## NdNiAl4 (Cmcm), (100) surface plane, terminated by NdNiAl4 over NdNiAl4
r2SCAN results
mean tensile surface stress (τ11 + τ22)/2: 2.0 N/m

## RuSeS (P213), (111) surface plane, terminated by 3 S over Se
r2SCAN results
work function Φ: 5.51 eV

## 3R-InSe
r2SCAN+rVV10 with HSE06 band edges results
p-type pinning energy E_pin(p) − E_VBM: -0.37 eV
n-type doping limit (E_CBM − EF): -0.70 eV

## K2H7P3O9 (P-1), (101) surface, ending in HO (out of HO3) over half a plane of H, PO, H, 2 O, half a plane of H, 2 O (out of HO3) and K, from the bulk band edges
r2SCAN results
ionisation energy: 7.67 eV

## K5AuP2 (P63/mmc), (10-11) surface plane, terminated by K over K, K and KP
r2SCAN+rVV10 results
specific surface energy: 0.37 J/m^2

## Li2TaNbO6 (R3), substitutional Mn on the Li site, Wyckoff position 3a (0, 0, 0)
r2SCAN with HSE06 band edges results
remark: further charges may be stable
ZPL energy for hole capture by the +2 charge state: 2.70 eV
relaxation energy E_rel (hole capture, initial charge +2): 1.32 eV
average phonon energy for hole capture in charge state +2: 59 meV
lower bound on the HR factor for hole capture at charge +2: 22.5
classical barrier for nonradiative hole capture in charge state +2: 0.36 eV
emission maximum assuming radiative hole capture by a center of charge +2: 1.38 eV

## V2Te2O7F2 (P-1), (010) surface plane, terminated by O over F
r2SCAN+U+rVV10 results
out-of-plane displacement of outer oxygen atoms (positive away from the slab centre): -0.01 angstrom

## TiPdGe (Pnma), (001) surface, ending in Pd over Ge
r2SCAN results
specific surface energy: 1.95 J/m^2

## BiInSeS2 (P21/m)
r2SCAN+rVV10 results
theoretical minimum direct energy gap: 1.79 eV
theoretical band gap including spin-orbit coupling: 1.42 eV

## Ta5Si0.75Ge2.25 (I4/mcm), random-alloy phase
r2SCAN results
enthalpy of formation: -0.48 eV atom⁻¹

## C4H2Cl2N4O2 (C2/c), F on O's site, site 8f at 0.02 0.16 0.08
r2SCAN+rVV10 with HSE06 band edges results
(+1/0) thermodynamic transition level above the valence band edge: 0.90 eV
(+1/0) thermodynamic transition level below the conduction band edge: 2.60 eV
(0/-1) thermodynamic transition level above the valence band edge: 2.18 eV
(0/-1) thermodynamic transition level below the conduction band edge: 1.32 eV

## ZrTiO4 (P2/c), Al on Ti's site
r2SCAN with HSE06 band edges results
N_unpaired (q = +1): 0.00
N_unpaired (q = 0): 1
N_unpaired (q = -1): 0.00

## rhombohedral LaGaO3, substitutional Mg on the La site
DD-RSH-CAM results
(+1/-1) thermodynamic transition level above the valence band edge: 1.68 eV
(+1/-1) thermodynamic transition level below the conduction band edge: 4.82 eV

## Hf3TaN (Pm-3m), (110) surface plane, terminated by a half-occupied layer of Hf over HfTaN
r2SCAN results
work function Φ: 3.17 eV

## LaCoGe3 (I4mm), (101) surface plane, terminated by a half-occupied layer of La over Ge
r2SCAN results
work function Φ: 2.99 eV

## Zr3Cu (P4/mmm), (100) surface, ending in 2 Zr over ZrCu
r2SCAN results
work function Φ: 3.28 eV